ScInN2 (R-3m), neutral N vacancy (next to 6 In), 32-atom cell, from the pure elements by PBE (remark: doubtful) => energy of formation 1.21 eV
Si5C3 (P1), neutral Si vacancy (next to 4 C), 32-atom cell, C-rich by MACE-MPA-0 (machine-learned potential) => energy of formation 3.41 eV
Al1 B4 Mg1 (Immm, No. 71), Vac_Mg⁰ defect, 24-atom cell, from the pure elements by LDA (remark: doubtful: it includes the strain energy of another functional's geometry) => energy of formation 2.39 eV
Cu1 O3 Ta1 (Cmcm, No. 63), Vac_O⁰ defect (2-fold site), 30-atom cell, from the pure elements by PBE => energy of formation 5.27 eV
C4 Nb1 Si2 Ta1 (P3m1, No. 156), Nb_Si⁰ defect (site 1 of 2), 32-atom cell, from the pure elements by PBEsol => energy of formation 0.47 eV
copper cobalt sulfide (I41/amd, No. 141), Vac_Cu⁰ defect, 28-atom cell, from the pure elements by PBE => energy of formation 1.29 eV
As4 Sc3 Th1 (Pm-3m, No. 221), Vac_Th⁰ defect, 32-atom cell, from the pure elements by r2SCAN => energy of formation 4.13 eV
GeBi2Sb2Te7 (P3m1), neutral Te vacancy (site 5 of 7), 36-atom cell, from the pure elements by PET-MAD-S 1.6 (machine-learned potential) (remark: doubtful: it includes the strain energy of another functional's geometry) => energy of formation 1.73 eV
ScGeBiTe4, neutral Ge-on-Te antisite (next to 3 Bi and 3 Ge) in a sheet, 28-atom cell, from the pure elements by r2SCAN => energy of formation 2.08 eV
AlB2-type zirconium diboride (P6/mmm, No. 191), Vac_Zr⁰ defect, 24-atom cell, B-rich by PBEsol (remark: doubtful: it includes the strain energy of another functional's geometry) => energy of formation 3.12 eV
Li1 P1 Se2 (Cc, No. 9), Vac_P⁰ defect, under +2.4% of biaxial strain in the (100) plane (on the ordered crystal's own axes), 32-atom cell, from the pure elements by SevenNet-0 (machine-learned potential) => energy of formation 0.53 eV
Ge1 Se4 Sn1 (I-4, No. 82), Vac_Ge⁰ defect, under +0.8% of biaxial strain in the (001) plane, 30-atom cell, from the pure elements by PET-MAD-S 1.6 (machine-learned potential) => energy of formation 2.11 eV